Computed values

crystal & space group & system & functional & remark & result \\
\hline
RhPt$_2$PdSe$_4$I$_2$F$_2$ & P1 & scheme: MBD-FI, parts: layers & HSE06+TS & - & E$_{exf}$ (HSE06+TS) 12.0 meV/Å^2 \\
(10-1) V$_2$S$_3$ surface & P2$_1$/m & - & RPBE & - & ΔE_C (RPBE) 3.39 eV \\
Al$_{10}$Ga$_2$BeZn$_5$O$_{24}$ & C2 & - & r2SCAN meta-GGA & - & bulk modulus B 211 GPa \\
BiMgTaO6 & P42nm & (110) surface & r²SCAN+rVV10 & - & ionisation potential from a semi-local functional 7.91 eV; depth of the conduction band minimum below the vacuum level in semilocal DFT 6.27 eV \\
PbP2N4 & Pna21 & (011) surface & r²SCAN+rVV10 & - & surface energy γ 1.41 J/m² \\
BiReO4 & Cmcm & - & r2SCAN meta-GGA & - & G 68 GPa; elastic modulus 177 GPa \\
LiNaO & P4/nmm & - & r2SCAN meta-GGA & - & total magnetic moment per atom 0.00 μB per atom \\
CaZr2O4 & Cmcm & (023) surface & r2SCAN meta-GGA & - & surface energy γ 0.88 J/m² \\
Mg$_2$K$_3$SbO$_6$ & C2/m & - & r²SCAN+rVV10 & - & average volume per atom 12.8 Å³/atom \\
zinc-blende LiF & F-43m & ion: Li, by: vacancy, directions: 3 & a learned potential (on structures that it relaxed and DFT didn't) & - & Li vacancy migration barrier for 3D diffusion (machine-learning potential) 0.40 eV \\
GaAlSe3 & Cc & - & r²SCAN+rVV10 & - & total magnetic moment per atom 0.00 μB per atom \\
Ti$_6$Au$_2$N$_5$ & R-3m & - & r2SCAN meta-GGA & - & average volume per atom 11.3 Å³/atom \\
CuTe2 & Pa-3 & - & r²SCAN+D4 & - & average volume per atom 23.9 Å³/atom \\
Zr$_{10}$ON$_{10}$ & R3m & - & DFT (PBEsol) & - & enthalpy of formation -1.96 eV atom⁻¹ \\
Sn$_2$Ba$_3$O$_7$ & I4/mmm & - & DD-r²SCANH with spin-orbit coupling & - & calculated band-gap energy 4.67 eV \\
(0001) V$_5$B$_{12}$ surface & P6/mmm & - & r2SCAN meta-GGA & - & surface energy γ 1.44 J/m² \\
Zr$_{12}$CsSi$_{12}$Sb$_8$Te$_4$ & Fmmm & - & r²SCAN+rVV10 & - & enthalpy of formation -0.74 eV atom⁻¹ \\
Rh$_2$Ho$_3$Si$_3$ & Cmcm & - & r2SCAN meta-GGA & - & enthalpy of formation -1.08 eV atom⁻¹ \\
GdPaZr4O12 & C2/m & - & r2SCAN meta-GGA & the magnetic order is undecided & total magnetic moment per atom 0.39 μB per atom \\
(010) RhAcSi$_3$ surface & C2/m & - & r2SCAN meta-GGA & - & surface energy γ 1.13 J/m² \\
(100) Al$_2$OsFeTa$_2$ surface & P2$_1$/m & - & r2SCAN meta-GGA & - & surface energy γ 2.64 J/m² \\
La8Ti7IrNb7WO48 & P1 & - & r²SCANh & - & enthalpy of formation -3.29 eV atom⁻¹ \\
La7YO12 & P3m1 & - & HSE06 hybrid DFT & - & enthalpy of formation -3.52 eV atom⁻¹ \\
(011) AlNiCo$_3$Si$_3$ surface & Pm & - & r2SCAN meta-GGA & on the AlSi side of (011), C next to Co, H to Al and Co & CH$_4$ dissociated-state energy with the fragments next to each other (r2SCAN meta-GGA) 0.69 eV \\